Simulation summary

In experiments on ZrO2 (phase not stated), the electron affinity is 2.5 eV. When the ferroelectric orthorhombic zirconium oxide (100) surface (5.3 Å film) is calculated with HSE06@PBE, the electron affinity (EA) is 2.9 eV.